{"compound": "NiSi2", "space_group": "Pnnm", "system": "on the lattice of PtSi2", "method": "r2SCAN", "DOS within ~0.2 eV of EF [states/eV per atom]": 0.381}